Computed values

Q: What does PBEsol ΔSCF on HSE06 geometries give for an O atom (bonded to 2 Si at 1.61 to 1.62 Å with an angle of 136°; 5.2 Å into the amorphous SiO2 from the interface) in a stack of SiO2 on diamond(111) (remark: atoms' shifts narrowly missed their lab check; one small model of the interface)?
A: The core-level O 1s binding-energy shift (relative to the mean line inside the amorphous SiO2) is -0.11 eV, the initial-state part of the O 1s shift (relative to the mean line inside the amorphous SiO2) is -0.11 eV and the final-state (screening) part of the O 1s shift (relative to the mean line inside the amorphous SiO2) is 0.00 eV.

Task: estimate the r²SCAN+rVV10 result for the tetragonal (P42/nmc) phase of Hf0.5Zr0.5O2 doped with Ba on 3.12% of cation sites, with 1.56% of the O sites vacant for charge compensation (in-plane cell vectors of the polar phase's (111) plane scaled by -2% biaxial strain, own orientation of lowest energy, one special quasi-random Zr16Hf15BaO63 cell) (remark: not checked against measurements; the tetragonal cell is distorted, and is tetragonal only on average).
Answer: mean optical permittivity 4.84

Q: What does r²SCAN give for an O atom (bonded to 1 In and 3 Zn; 3.78 Å from the defect) at interstitial H (charge -1; as H on metal; nearest metals In at 1.8 Å, In at 2.3 Å, In at 2.4 Å, Zn at 2.7 Å and In at 3.4 Å) in amorphous multicomponent oxide with In, Ga and Zn cations in a mole ratio of 5:1:3 (remark: such values missed their lab check; a learned potential made the glass; usually not the lowest form at this charge; includes a lasting rearrangement of the glass)?
A: The quadrupole coupling C_Q of ¹⁷O is 2.55 MHz and the field-gradient asymmetry η is 0.31.

Task: estimate the rev-vdW-DF2//r²SCAN+rVV10 result for the reaction O-[C3H9Si]* + HfCpCl3 → O-Hf(C5H5)Cl2* + [C3H9Si]Cl (HfCpCl3 = trichloro(cyclopentadienyl)hafnium) at a full inhibitor layer of (dimethylamino)trimethylsilane (bound by SiMe3(NMe2) + H* → SiC3H9* + C2H7N; 2.5 per nm²), less one molecule per cell, on amorphous HfO2 film surface with an areal OH density of 6.7/nm² (A = 1.19 nm² per cell) (remark: not checked against measurements; one patch of a glass that a learned potential made).
Answer: transition-state energy (relative to the separated reactants) 1.08 eV, activation barrier (from the adsorbed state) 2.04 eV, reaction energy (from the separated reactants to the adsorbed products) -0.32 eV and reaction energy (from the separated reactants to the separated products) -0.17 eV